Simulation summary

| crystal | system | functional | remark | initial-state contribution to the O 1s binding energy shift from the average over O atoms in the defect-free film [eV] | initial-state oxygen 1s core-electron binding energy minus that of the same atom without the defect [eV] |
|---|---|---|---|---|---|
| amorphous indium-zinc oxide (5:1 In:Zn) | O atom (bonded to 3 In; 2.70 Å from the defect) at an O vacancy holding two H (charge 0; as two H on metals; the missing O was bonded to 3 In; nearest metals In at 1.8 Å, In at 2.2 Å, In at 2.3 Å, In at 3.1 Å and In at 3.3 Å) | r2SCAN | not checked against measurements; a learned potential made the glass; includes a lasting rearrangement of the glass; with the core hole its sign may differ | -0.46 | -0.13 |
| low-density a-InGaZnO4 (ρ = 5.53 g/cm³) | O atom (bonded to 2 Ga; to 2 Ga and 1 Zn without the defect; 3.51 Å from the defect) at an O vacancy (charge +2; the missing O was bonded to 1 In, 1 Ga and 2 Zn; nearest metals Zn at 1.5 Å, Ga at 2.3 Å, In at 2.4 Å, Ga at 3.2 Å and Zn at 3.3 Å) | r2SCAN | not checked against measurements; a learned potential made the glass; without the cell's charged background, about 0.2 eV higher per unit of positive charge; with the core hole its sign may differ | -0.54 | -0.54 |
| amorphous oxide with a metal composition of In:Ga:Zn = 1:4:1 | O atom (bonded to 1 In, 1 Ga and 2 Zn; 2.88 Å from the defect) at an O vacancy holding one H (charge +1; as H on metal; the missing O was bonded to 1 In, 1 Ga and 1 Zn; nearest metals Ga at 2.1 Å, Zn at 2.1 Å, In at 2.7 Å, Ga at 2.7 Å and Zn at 3.1 Å) | r2SCAN | not checked against measurements; a learned potential made the glass; without the cell's charged background, about 0.2 eV higher per unit of positive charge; with the core hole its sign may differ | 0.01 | 0.02 |
| amorphous In-Ga oxide (In:Ga = 1:1) | O atom (bonded to 3 In; 3.40 Å from the defect) at an O vacancy (charge +2; the missing O was bonded to 3 In and 1 Ga; nearest metals In at 2.3 Å, Ga at 2.4 Å, In at 2.6 Å, In at 2.8 Å and In at 3.8 Å) | r2SCAN | not checked against measurements; a learned potential made the glass; without the cell's charged background, about 0.2 eV higher per unit of positive charge; with the core hole its sign may differ | 0.28 | 0.09 |
| amorphous In-Ga oxide (In:Ga = 1:5) | O atom (bonded to 1 In and 2 Ga; 1.86 Å from the defect) at interstitial H (charge +1; as a hydroxyl; nearest metals Ga at 2.4 Å, Ga at 2.6 Å, Ga at 2.7 Å, In at 2.8 Å and In at 2.9 Å) | r2SCAN | not checked against measurements; a learned potential made the glass; without the cell's charged background, about 0.2 eV higher per unit of positive charge; with the core hole its sign may differ | 0.34 | 0.03 |
| amorphous oxide with a metal composition of In:Ga:Zn = 5:1:6 | O atom (bonded to 3 In; 2.86 Å from the defect) at interstitial H (charge -1; as H on metal; nearest metals Zn at 1.6 Å, In at 2.0 Å, In at 3.3 Å, In at 3.3 Å and Zn at 3.4 Å) | r2SCAN | not checked against measurements; a learned potential made the glass; usually not the lowest form at this charge; without the cell's charged background, about 0.2 eV higher per unit of positive charge; with the core hole its sign may differ | -0.53 | 0.12 |
| Ga2O3 (amorphous) | O atom (bonded to 3 Ga; 3.45 Å from the defect) at an O vacancy (charge 0; the missing O was bonded to 3 Ga; nearest metals Ga at 1.7 Å, Ga at 1.7 Å, Ga at 2.1 Å, Ga at 3.1 Å and Ga at 3.2 Å) | r2SCAN | not checked against measurements; a learned potential made the glass; with the core hole its sign may differ | -0.28 | -0.36 |
| amorphous In-Ga-Zn oxide (In:Ga:Zn = 1:1:2) | O atom (bonded to 1 In, 1 Ga and 2 Zn; 3.88 Å from the defect) at an O vacancy holding one H (charge +1; as H on metal; the missing O was bonded to 2 Ga and 1 Zn; nearest metals Ga at 1.8 Å, Zn at 2.2 Å, Ga at 2.9 Å, Zn at 3.1 Å and Zn at 3.2 Å) | r2SCAN | not checked against measurements; a learned potential made the glass; includes a lasting rearrangement of the glass; without the cell's charged background, about 0.2 eV higher per unit of positive charge; with the core hole its sign may differ | -0.43 | -0.04 |
| amorphous oxide with a metal composition of In:Ga:Zn = 4:1:1 | O atom (bonded to 3 In and 1 Zn; 2.73 Å from the defect) at an O vacancy holding one H (charge +1; as H on metal; the missing O was bonded to 3 In and 1 Zn; nearest metals In at 2.2 Å, In at 2.3 Å, Zn at 2.5 Å, In at 2.6 Å and Ga at 3.3 Å) | r2SCAN | not checked against measurements; a learned potential made the glass; without the cell's charged background, about 0.2 eV higher per unit of positive charge; with the core hole its sign may differ | 0.41 | 0.06 |
| amorphous gallium-zinc oxide (1:5 Ga:Zn) | O atom (bonded to 4 Zn; 2.57 Å from the defect) at an O vacancy holding two H (charge +2; as one H on metal and a hydroxyl; the missing O was bonded to 1 Ga and 3 Zn; nearest metals Ga at 1.7 Å, Zn at 2.1 Å, Zn at 2.1 Å, Zn at 2.3 Å and Zn at 3.4 Å) | r2SCAN | not checked against measurements; a learned potential made the glass; without the cell's charged background, about 0.2 eV higher per unit of positive charge; with the core hole its sign may differ | 0.02 | 0.18 |
| amorphous indium-zinc oxide (1:1 In:Zn) | O atom (bonded to 2 In and 2 Zn; 3.61 Å from the defect) at an O vacancy with one H 2.0 Å away (charge -1; as H on metal; the missing O was bonded to 1 In and 3 Zn; the metals nearest to the vacant site are In at 1.6 Å, Zn at 1.9 Å, Zn at 2.1 Å, Zn at 2.6 Å and Zn at 3.3 Å) | r2SCAN | not checked against measurements; a learned potential made the glass; it may ionize in a larger cell; metals trap two of the electrons, and in HSE06 such forms are almost never as stable as charge +1; without the cell's charged background, about 0.2 eV higher per unit of positive charge; with the core hole its sign may differ | 0.21 | -0.01 |
| amorphous gallium-zinc oxide (5:1 Ga:Zn) | O atom (bonded to 2 Ga and 1 Zn; 3.58 Å from the defect) at interstitial H (charge -1; as H on metal; nearest metals Zn at 1.6 Å, Ga at 1.8 Å, Ga at 2.7 Å, Ga at 2.8 Å and Ga at 2.8 Å) | r2SCAN | not checked against measurements; a learned potential made the glass; usually not the lowest form at this charge; without the cell's charged background, about 0.2 eV higher per unit of positive charge; with the core hole its sign may differ | 0.11 | -0.47 |